Computed values

RPBE predicts that the (110) CoMn₇O₈ surface in F4̄3m, No. 216 has an oxygen adsorption energy calculated with the RPBE functional of 0.15 eV, an E_ads of CO (RPBE) of -0.89 eV and a RPBE adsorption energy of O relative to that of CO of 1.04 eV.
RPBE predicts that the (113) Fe₂Ga surface in P4/mmm, No. 123 has an oxygen adsorption energy calculated with the RPBE functional of -0.34 eV.